First-principles data

- one Ta atom on a substrate-free 1H-MoTe$_{2}$ single layer with an isolated Te vacancy in the upper atomic plane of Te, adatom arriving from the upper side, at its relaxed position: r2SCAN+rVV10 (remark: this method missed its lab check) Δz from the sheet mid-plane (positive upward) 1.80 angstrom
- (0001) surface of wurtzite CoO bearing 5.7 bridging OH groups per square nanometre, representing cobalt native oxide, HfCl4 adsorbed on a full inhibitor layer of acetylacetone (enol) (bound by Hacac + OH* → C5H7O2* + H2O; 2.8 per nm²), less one molecule per cell,, lateral cell area 1.40 nm², under 10 Pa of gas: transition-state theory on optB88-vdW//r2SCAN+rVV10 (remark: not checked against measurements; this method nearly closes the oxide's gap; with estimated vibrations) log10 θ$_{mol}$,eq (fractional, non-reactive) at 250 °C 0.0
- GaAs (gallium arsenide) (F-43m), relaxed [111] tensile loading at a fixed hydrostatic pressure of −2 GPa, stress and strain measured from equilibrium at that pressure: RPBE true stress at 1% tensile strain 0.97 GPa, true stress at 2.5% tensile strain 2.39 GPa, true stress at 5% tensile strain 4.41 GPa, true stress at 7.5% tensile strain 6.00 GPa, true stress at 10% tensile strain 7.01 GPa, true stress at 12.5% tensile strain 7.30 GPa
- zinc blende silicon carbide, Si-site Au: r2SCAN with HSE06 band edges ZPL energy for electron capture by the +1 charge state 1.40 eV, reorganisation energy λ for electron capture by a centre of charge +1 0.21 eV, mean phonon energy ħω for electron capture at q = +1 86 meV, lower-bound estimate of the Huang–Rhys parameter S for electron trapping in charge state +1 2.4, classical CC-diagram barrier to nonradiative electron trapping by a defect of charge +1 1.71 eV, emission linewidth at 300 K for electron capture by the +1 charge state 0.33 eV
- gas-phase dissociation AlEt2Cl⁺ → AlEtCl + C2H5⁺: ωB97M-V//ωB97X-D3(BJ) (remark: not checked against measurements) 0 K dissociation energy 2.55 eV
- hydroxylated monoclinic ZrO$_{2}$(-111) with 4.5 bridging OH nm⁻², reaction [C4H10O3P]H* + Ru(EtCp)2 → [C4H10O3P]Ru(EtCp)* + EtCpH (Ru(EtCp)2 = bis(ethylcyclopentadienyl)ruthenium) at a full inhibitor layer of butylphosphonic acid (bound by BuPO3H2 + OH* → PC4H10O3* + H2O; 4.5 per nm²), less one molecule per cell,, in-plane cell area 1.33 nm²: r2SCAN+rVV10 (remark: not checked against measurements; the reference layer relaxed to a lower form) energy of the adsorbed products relative to the separated reactants 0.95 eV, overall reaction energy, separated reactants to separated products 2.11 eV
- monoclinic HfO$_{2}$(-111) ALD starting surface with 2.3 terminal hydroxyls and 2.3 bridging hydroxyls (OH) per nm², reaction Mo(CO)6 → Mo(CO)5* + CO (neutral ligand's displacement), in-plane supercell area 1.31 nm²: transition-state theory on RPBE//r2SCAN+rVV10 (remark: not checked against measurements; the barrier may be largely the molecule's release from another site) log10 of the number of barrier crossings per second per free site from the gas at 1 Torr, 100 °C -26.2, log10 of the number of barrier crossings per second per free site from the gas at 1 Torr, 200 °C -20.6, log10 of the number of barrier crossings per second per free site from the gas at 1 Torr, 300 °C -16.9, log10 of the number of barrier crossings per second per free site from the gas at 1 Torr, 400 °C -14.3
- single magnesium atom on the (111) face of nickel: RPBE (remark: the same calculation in r2SCAN+rVV10 missed its lab check on barriers) adatom migration barrier for hopping in the most favourable direction 0.033 eV
- gaseous ZnEt(NiPr2), name: (diisopropylamido)(ethyl)zinc: binary-encounter-Bethe (BEB) theory on Hartree-Fock orbitals with an ωB97M-V threshold (remark: not checked against measurements) electron-impact total ionization cross section (TICS) at 50 eV 24.6 Å², electron-impact total ionization cross section (TICS) at 70 eV 26.3 Å², electron-impact total ionization cross section (TICS) at 100 eV 25.8 Å², electron-impact total ionization cross section (TICS) at 200 eV 20.9 Å², electron-impact total ionization cross section (TICS) at 500 eV 12.6 Å², electron-impact total ionization cross section (TICS) at 1000 eV 7.76 Å²
- the reaction MoO2(NH2)Cl* → MoO2(NH)Cl* + H* on Mo/N-terminated β-Mo2N(001): RPBE//rev-vdW-DF2 activation energy from the adsorbed reactant 1.61 eV
- H/Si(001)-(2×1), band of the bend of GeH bonded to three Si (2 modes per cell) at the reacting site before the step BH3(g) + H* → BH2* + H2(g) (at a surface Ge atom next to Si), 2.4 nm² per periodic cell: r2SCAN+rVV10 (remark: not checked against measurements; this method's intensities are noisy on Si and Ge, and weak ones by twofold or more) I$_{IR}$ per cell (E ⊥ surface) 0.1 km/mol
- OH-terminated α-cristobalite SiO$_{2}$(101) with 4.9 single Si-OH groups per nm², band of the symmetric C-H stretch of CH2 bonded to C and Si (one mode per cell) at the reacting site after the step O-H* + Si(nPr)Cl3 → O-Si(nPr)Cl2* + HCl, 1.6 nm² per periodic cell: PBEsol (remark: not checked against measurements; the product may have lower forms; rough, from few k-points) sum of the two in-plane components of the infrared intensity per cell 1.6 km/mol
- InGaZnO$_{4}$ (IGZO) (P2/m), Zn-site Al next to a vacancy on the O sublattice, cation-ordered model, O sublattice site surrounded by 3 In + 1 Zn at 2.12 Å on average, spin moment 1 μB at charge +2 and 0 μB at charge +1, higher-energy local minimum at charge +1: HISS (remark: one charge is never the lowest (negative U); the pair isn't bound at some charges) configuration coordinate displacement ΔQ for the +2/+1 transition 3.69 amu^½ Å, ΔR$_{max}$ between charge states +2 and +1 0.19 angstrom
- zinc blende SiGe (F-43m), interstitial Si, alloy with ordered site occupancy, spin-only moment 1 μ_B at charge state +1, 0 μ_B at charge state 0: DD-r2SCAN (remark: one charge is never the lowest (negative U)) configuration coordinate displacement ΔQ for the +1/0 transition 5.31 amu^½ Å, ΔR$_{max}$ between charge states +1 and 0 0.69 angstrom
- O-covered Ir(111) (0.25 ML, fcc sites, 2×2), surface Ir atom (bonded to 9 Ir, and to Cl of the adsorbate; 1.2 Å below the adsorbate-free surface's top heavy atom) beside reacted AlMeCl2 (split into AlCl2 (on Ir and O) and CH3 (on O)), at a coverage of 0.98/nm²: RPBE ΔSCF on r2SCAN+rVV10 geometries (remark: its lab check passed, but had no case like this; other products may be lower) Ir 4f7/2 binding energy (referenced to the Fermi level, calibrated to one measured line) 60.45 eV, ΔBE(Ir 4f7/2) vs. the substrate peak -0.36 eV
- ring opening of adsorbed cyclo[CCHCHCHCH] to adsorbed CHCHCHCHC on the mixed Al/Rh-terminated RhAl(110) surface: RPBE//rev-vdW-DF2 (remark: the saddle has no imaginary mode on a rigid slab) activation energy from the adsorbed reactant 1.19 eV
- β-gallium oxide, Ga-site Ni, octahedral Ga site, charge -1, 2 unpaired electrons, no free-carrier scattering, 1e20 defects/cm³: PBEsol (partly with r2SCAN force constants) + T-matrix and Boltzmann transport (remark: the same calculation in r2SCAN missed its lab check on dopants that give free carriers; the defect's scattering is probably a little low; leaves out scattering by the defect's spin or reorientation) mode-averaged phonon-defect scattering rate at ν = 1.5 THz 0.27 ns⁻¹, mode-averaged phonon-defect scattering rate at ν = 2 THz 1.0 ns⁻¹, mode-averaged phonon-defect scattering rate at ν = 3 THz 5.5 ns⁻¹, mode-averaged phonon-defect scattering rate at ν = 4 THz 19 ns⁻¹, mode-averaged phonon-defect scattering rate at ν = 6 THz 26 ns⁻¹
- cyclo[C(CH2CH2)CH(O)CHCHCHCH] adsorbed on Ru(10-11): rev-vdW-DF2 net adsorbate charge (Bader partitioning of the electron density) -1.21 e, adsorption-induced work function shift Δφ for a surface area of 0.93 nm² per adsorbate -1.13 eV, largest harmonic frequency of the adsorbed species 3058 cm^-1
- anatase TiO2 (I41/amd), Al on Ti's site, charge 0, spin 1/2, about Cs symmetry, nucleus: O with 3 Ti at 1.92 to 2.00 Å, 2.72 Å from the atom with the most spin, mean of 2 alike: PBEsol on HSE06 geometries (remark: a lower, rearranged state exists) isotropic part of the ¹⁷O hyperfine tensor -6.60 MHz, ¹⁷O axial hyperfine parameter b with A∥ = a + 2b -9.46 MHz, ¹⁷O quadrupolar coupling constant C$_{Q}$ -1.01 MHz, net spin within the atom's Voronoi cell 0.060 electrons
- amorphous indium zinc oxide with an atomic In:Zn ratio of 5:1, O atom (bonded to 3 In; 3.39 Å from the defect) at interstitial H (charge -1; as a hydroxyl; nearest metals Zn at 2.1 Å, In at 2.5 Å, In at 2.5 Å, In at 2.6 Å and In at 3.2 Å): LAK on r2SCAN geometries (remark: such values missed their lab check; a learned potential made the glass; it may ionize in a larger cell; metals trap two of the electrons, and in HSE06 such forms are almost never as stable as charge +1) NQCC C_Q for ¹⁷O 2.87 MHz
- SiC (polytype 4H, P63mc) with 3.8×10²⁰ cm⁻³ of P impurities at 0.781% occupancy of the Si sublattice, ordered neutral k-site dopants, 4 C neighbors, undoped-host lattice (r2SCAN), site sym. 3m, w/o SOC: r2SCAN (remark: the same calculation in HSE06 missed its lab check; another form is close in energy, and other methods may prefer it) c-axis electron conductivity mass of the pristine host under equivalent rigid-band n-type doping 0.450 m_0, optical mass tensor component normal to c for undoped host bands rigidly filled to the same electron density 0.389 m_0
- loss of O⁻ from SO$_{2}$ on gas-phase electron attachment to leave neutral SO: B2GP-PLYP-D3(BJ)//ωB97X-D3(BJ) (remark: not checked against measurements) thermodynamic threshold energy at 0 K 4.00 eV
- organosilicate glass (SiCOH) with CH3/Si = 2/3 (Si$_{27}$C$_{18}$O$_{45}$H$_{54}$ model), one NH3 molecule, at the bottleneck of one simulation cell, centered 1.82 Å from the nearest atom of the unperturbed glass, shortest guest–host contact H···H 2.22 Å: rev-vdW-DF2 on r2SCAN+rVV10 geometries (remark: not checked against measurements; the glass is a bond-switching model) E$_{TS}$ − E$_{gas}$ for permeation (TS: highest point of the easiest path through the glass, gas: free-gas reference state) -0.08 eV, diffusion energy barrier ΔE$_{diff}$ (top of the easiest pathway through the glass, with the lowest-energy site as zero) 0.33 eV
- gaseous Si(NCO)4, name: tetrakis(isocyanato)silane: binary-encounter-Bethe (BEB) theory on Hartree-Fock orbitals with an ωB97M-V threshold (remark: not checked against measurements) electron-impact total ionization cross section (TICS) at 100 eV 17.4 Å², electron-impact total ionization cross section (TICS) at 200 eV 15.0 Å², electron-impact total ionization cross section (TICS) at 500 eV 9.39 Å², electron-impact total ionization cross section (TICS) at 1000 eV 5.85 Å²
- gas-phase dissociation Ge(NMe2)4 → Ge(NMe2)3 + NMe2: r2SCAN-D4//ωB97X-D3(BJ) (remark: not checked against measurements) bond dissociation energy at 0 K 2.66 eV
- InAs (F-43m), perfect screw dislocation, Burgers vector 1/2⟨110⟩, line along ⟨110⟩, core structure: shuffle set, in the middle of a six-membered ring, dipole array with cores 21 Å apart: LAK on r2SCAN geometries (remark: the same calculation in HSE06 missed its lab check; the cell has little or no gap, so it may not be converged) topmost filled level measured from the top of the bulk valence band, at a bulk gap of 0.26 eV 0.10 eV, LUMO energy above the bulk valence-band edge, with a bulk bandgap of 0.26 eV 0.22 eV
- CrB-type ZrAl (Cmcm): RPBE (remark: not checked against measurements) squared Drude plasma frequency (ħω_p)² along a 33.0 eV², ħ²ω_p² (Drude, E ∥ b) 9.78 eV², (ħω_p,c)² 11.4 eV²
- gaseous BMe3(NMe3), name: trimethyl(trimethylamine)boron: ωB97M-V//ωB97X-D3(BJ) cation relaxation energy (E$_{relaxed}$ − E$_{neutral}$ geometry) -1.17 eV
- aqueous cleavage of the Si-O bond of Si(C3H7)(OH)2-OSiH3 (a cluster model of a low-k film or a silane's monolayer) by water (helped by H3PO4), associative pathway, 3 additional explicit waters, etchant concentration 1 mol/L: ωB97M-V/C-PCM//B3LYP-D4 (remark: this method missed its lab check) ΔG‡ at 25 °C (maximum rise in G from the reactants or any prior minimum) 93.7 kJ mol⁻¹, log10 of the pseudo-first-order Eyring rate constant per bond in s⁻¹ at 25 °C and 1 mol/L etchant -3.6
- Sc dopant on the Hf site at the 180° (100) domain wall in orthorhombic Pca2_1 HfO$_{2}$, with the tetragonal pattern reversed and the polar layers in register, charge -1, defect at (0, 0, 0) of the non-polar parent's cell, one defect per 51 Å² of wall, wall moving with oxygen crossing the cation plane: HSE06 on r2SCAN+rVV10 geometries (remark: not checked against measurements; uncorrected for its images' field, which can attract the wall) energy barrier for the domain wall to step through the defect in the easier direction 0.056 eV, E$_{a}$ for the wall step through the defect, harder direction 0.226 eV, E$_{a}$ for domain-wall motion past the defect (overall, easy direction) 0.217 eV, overall energy barrier for the domain wall to pass the defect, harder direction 0.226 eV
- Si$_{3}$H$_{8}$* + Br* → SiH$_{3}$SiH$_{2}$SiH$_{2}$* + HBr* on the Si-terminated C49-TiSi$_{2}$(021) surface (lattice parameters a < c < b): rev-vdW-DF2 d(Si–H) at the transition state for the bond being cleaved 2.15 angstrom, d$_{TS}$(H-Br), forming bond 1.75 angstrom, imaginary frequency of the transition state (magnitude, rigid slab) 566 cm^-1, q$_{ads}$(TS), net Bader charge -0.42 e, ZPE(TS) − ZPE(reactant state) -0.08 eV
- bare Mo(110), reaction MoCl5 → MoCl4* + Cl* at a full inhibitor layer of isopropanol (bound by iPrOH → C3H7O* + ½ H2; 3.9 per nm²), 1.54 nm² cell: r2SCAN+rVV10 (remark: other bonds change too; the inhibitors move aside, over an unknown barrier) shorter reacting Mo-Cl distance at the transition state 3.11 angstrom, transition-state Mo-Cl distance of the reacting pairs, longer of the two 3.61 angstrom, interatomic distance of the reacting Mo–Mo pair in the TS geometry 2.64 angstrom